At the harmonic transition-state theory on r2SCAN+rVV10//rev-vdW-DF2 level, transfer of CH₃ from adsorbed Mo(CH₃) to the Mo(110) surface, leaving a Mo adatom (remark: the same calculation in rev-vdW-DF2 missed its lab check on barriers) shows a log10 k_f(200 °C) in s⁻¹ of 12.1, a log10 k_f(300 °C) in s⁻¹ of 12.1, a log10 k_f(400 °C) in s⁻¹ of 12.2 and a log10 of the reverse rate coefficient in s⁻¹ per surface site at 300 °C, for unit coverages of the reacting species of 8.0.
At the harmonic transition-state theory on rev-vdW-DF2 level, the reaction SiH₃CH₃(a) → SiH₂CH₃(a) + H(a) on RhSi(011) in the MnP structure with Si termination (axes b < a < c) (remark: this method missed its lab check on barriers) shows a log10 k_f(200 °C) in s⁻¹ of 12.0, a log10 k_f(300 °C) in s⁻¹ of 12.1, a log10 k_f(400 °C) in s⁻¹ of 12.2, a log10 of the reverse rate coefficient in s⁻¹ per surface site at 300 °C, for unit coverages of the reacting species of 3.8 and a log10 of the reactive uptake coefficient per gas-surface collision at T = 300 °C of -0.1.
According to harmonic transition-state theory on optB88-vdW//rev-vdW-DF2, the reaction CH3CH2CHCH2* → CH3CH2CHCH* + H* on Si-terminated PtSi(011) (axes b < a < c) (remark: the same calculation in rev-vdW-DF2 missed its lab check on barriers) has a log10 k_f(200 °C) in s⁻¹ of -3.4, a log10 k_f(300 °C) in s⁻¹ of -0.5, a log10 k_f(400 °C) in s⁻¹ of 1.5, a log10 of the reverse rate coefficient in s⁻¹ per surface site at 300 °C, for unit coverages of the reacting species of -0.4 and a log10 of the reactive uptake coefficient per gas-surface collision at T = 300 °C of -3.2.
According to harmonic transition-state theory on optB88-vdW//rev-vdW-DF2, the dissociation of adsorbed CH₂C to adsorbed CH₂ and C on the Al termination of γ-TiAl(110) (remark: the same calculation in rev-vdW-DF2 missed its lab check on barriers) has a log10 k_f(200 °C) in s⁻¹ of -1.0, a log10 k_f(300 °C) in s⁻¹ of 1.4, a log10 k_f(400 °C) in s⁻¹ of 3.0 and a log10 of the reverse rate coefficient in s⁻¹ per surface site at 300 °C, for unit coverages of the reacting species of -1.1.
According to harmonic transition-state theory on optB88-vdW//rev-vdW-DF2, the reaction RhO(acac)* → Rh(acac)* + O* on Rh(211) (acac: acetylacetonate) (remark: the same calculation in rev-vdW-DF2 missed its lab check on barriers) has a log10 k_f(200 °C) in s⁻¹ of 8.2, a log10 k_f(300 °C) in s⁻¹ of 9.0, a log10 k_f(400 °C) in s⁻¹ of 9.6 and a log10 of the reverse rate coefficient in s⁻¹ per surface site at 300 °C, for unit coverages of the reacting species of 9.1.
At the harmonic transition-state theory on r2SCAN+rVV10//rev-vdW-DF2 level, the reaction SiCl2F* → SiCl2* + F* on Si-terminated NbSi2(10-12) (remark: the same calculation in rev-vdW-DF2 missed its lab check on barriers; the saddle has no imaginary mode on a rigid slab) shows a log10 k_f(200 °C) in s⁻¹ of 10.1, a log10 k_f(300 °C) in s⁻¹ of 10.6, a log10 k_f(400 °C) in s⁻¹ of 10.9 and a log10 of the reverse rate coefficient in s⁻¹ per surface site at 300 °C, for unit coverages of the reacting species of 11.1.
According to harmonic transition-state theory on RPBE//rev-vdW-DF2, cyclo[CH(SiI)CHCHCHCH](ads) → Cp(ads) + SiI(ads) on the mixed Ru/Si-terminated (110) surface of CsCl-structured RuSi has a log10 k_f(200 °C) in s⁻¹ of 5.5, a log10 k_f(300 °C) in s⁻¹ of 6.8, a log10 k_f(400 °C) in s⁻¹ of 7.8 and a log10 of the reverse rate coefficient in s⁻¹ per surface site at 300 °C, for unit coverages of the reacting species of 9.5.
At the harmonic transition-state theory on optB88-vdW//rev-vdW-DF2 level, the reaction cyclo[CCHCHCHCH]* → CHCHCHCHC* on Si-terminated C54-TiSi2(111) (remark: the same calculation in rev-vdW-DF2 missed its lab check on barriers; the surface itself rearranges) shows a log10 k_f(200 °C) in s⁻¹ of -0.8, a log10 k_f(300 °C) in s⁻¹ of 1.7, a log10 k_f(400 °C) in s⁻¹ of 3.5 and a log10 of the reverse rate coefficient in s⁻¹ at 300 °C of -0.5.
According to harmonic transition-state theory on optB88-vdW//rev-vdW-DF2, the dissociation of adsorbed Cu(CH₃CH(CH₂)CH₃) into adsorbed Cu and adsorbed CH₃CH(CH₂)CH₃ on Al-terminated θ-CuAl₂(001) (remark: the same calculation in rev-vdW-DF2 missed its lab check on barriers) has a log10 k_f(200 °C) in s⁻¹ of 8.4, a log10 k_f(300 °C) in s⁻¹ of 9.1 and a log10 k_f(400 °C) in s⁻¹ of 9.6.
According to harmonic transition-state theory on optB88-vdW//rev-vdW-DF2, the reaction H2O* + O* → 2 OH* on Ru(0001) precovered with 11.8 O per nm² (1.02 nm² cell) (remark: the same calculation in rev-vdW-DF2 missed its lab check on clean surfaces' barriers; the layer rearranges into a higher form than its reference, and a lower one may exist) has a log10 of the forward rate constant in site⁻¹ s⁻¹ at 200 °C and unit coverages of 3.5, a log10 of the forward rate constant in site⁻¹ s⁻¹ at 300 °C and unit coverages of 5.0 and a log10 of the forward rate constant in site⁻¹ s⁻¹ at 400 °C and unit coverages of 6.1.
At the harmonic transition-state theory on optB88-vdW//rev-vdW-DF2 level, the CH₂ + O → CH + OH reaction with all species adsorbed on Ir(111) (remark: the same calculation in rev-vdW-DF2 missed its lab check on barriers) shows a log10 of the forward rate constant in site⁻¹ s⁻¹ at 200 °C and unit coverages of 0.2, a log10 of the forward rate constant in site⁻¹ s⁻¹ at 300 °C and unit coverages of 2.5, a log10 of the forward rate constant in site⁻¹ s⁻¹ at 400 °C and unit coverages of 4.1 and a log10 of the reverse rate coefficient in s⁻¹ per surface site at 300 °C, for unit coverages of the reacting species of -1.1.
At the harmonic transition-state theory on r2SCAN+rVV10//rev-vdW-DF2 level, the reaction Mo((CH3)3CNH)((CH3)3CN)(NH3)* → Mo((CH3)3CNH2)((CH3)3CN)(NH2)* on Mo/N-terminated β-Mo2N(001) (remark: the same calculation in rev-vdW-DF2 missed its lab check on barriers; the program warned about an electronic state; further bonds break past the saddle) shows a log10 k_f(200 °C) in s⁻¹ of 1.3, a log10 k_f(300 °C) in s⁻¹ of 3.3, a log10 k_f(400 °C) in s⁻¹ of 4.7 and a log10 of the reverse rate coefficient in s⁻¹ at 300 °C of 4.0.
According to harmonic transition-state theory on RPBE//rev-vdW-DF2, the reaction Al(N(CH3)2)(Me-amd)* → Al(N(CH3)2)* + Me-amd* on Al-terminated RuAl(100) (Me-amd: N,N'-dimethylacetamidinate) has a log10 k_f(200 °C) in s⁻¹ of 9.9, a log10 k_f(300 °C) in s⁻¹ of 10.6, a log10 k_f(400 °C) in s⁻¹ of 11.1 and a log10 of the reverse rate coefficient in s⁻¹ per surface site at 300 °C, for unit coverages of the reacting species of 4.0.
At the harmonic transition-state theory on r2SCAN+rVV10//rev-vdW-DF2 level, SiOCH(CH₂N(CH₃)₂)(CH₃)* + I* formation from SiIOCH(CH₂N(CH₃)₂)(CH₃)* on (100)-oriented, nickel-terminated δ-Ni₂Si (axes chosen so that b < a < c) (remark: the same calculation in rev-vdW-DF2 missed its lab check on barriers; the saddle is mainly another motion than the bond's breaking) shows a log10 k_f(200 °C) in s⁻¹ of 10.8, a log10 k_f(300 °C) in s⁻¹ of 11.1, a log10 k_f(400 °C) in s⁻¹ of 11.3 and a log10 of the reverse rate coefficient in s⁻¹ per surface site at 300 °C, for unit coverages of the reacting species of 5.3.
At the harmonic transition-state theory on rev-vdW-DF2 level, CNH₂(a) → CNH(a) + H(a) on TiN(100)-N/Ti (remark: this method missed its lab check on barriers) shows a log10 k_f(200 °C) in s⁻¹ of 5.4, a log10 k_f(300 °C) in s⁻¹ of 6.7, a log10 k_f(400 °C) in s⁻¹ of 7.7 and a log10 of the reverse rate coefficient in s⁻¹ per surface site at 300 °C, for unit coverages of the reacting species of 7.5.
According to harmonic transition-state theory on optB88-vdW//rev-vdW-DF2, the reaction SiClCH3* → CH3* + SiCl* on Si-terminated TaSi2(10-12) (remark: the same calculation in rev-vdW-DF2 missed its lab check on barriers; a lower path, on which other bonds change too, may exist) has a log10 k_f(200 °C) in s⁻¹ of -1.1, a log10 k_f(300 °C) in s⁻¹ of 1.4, a log10 k_f(400 °C) in s⁻¹ of 3.1 and a log10 of the reverse rate coefficient in s⁻¹ per surface site at 300 °C, for unit coverages of the reacting species of 0.0.